DFT results

Formula	Case	Method	Remark	C_Q(⁷¹Ga) [MHz]
amorphous In-Ga-Zn oxide (In:Ga:Zn = 1:3:2)	Ga atom (bonded to 4 O; to 6 O without the defect; 2.22 Å from the defect) at an O vacancy (charge 0; the missing O was bonded to 2 In, 1 Ga and 1 Zn; nearest metals In at 1.8 Å, In at 1.9 Å, Ga at 2.2 Å, Zn at 2.5 Å and Ga at 3.6 Å)	HSE06 on r2SCAN geometries	such values missed their lab check; a learned potential made the glass	27.7
amorphous indium gallium zinc oxide with an atomic ratio of In:Ga:Zn = 10:1:1	Ga atom (bonded to 4 O; 2.74 Å from the defect) at interstitial H (charge +1; as a hydroxyl; nearest metals In at 2.5 Å, In at 2.7 Å, Ga at 2.7 Å, In at 2.8 Å and In at 2.9 Å)	HSE06 on r2SCAN geometries	such values missed their lab check; a learned potential made the glass; includes a lasting rearrangement of the glass	-15.9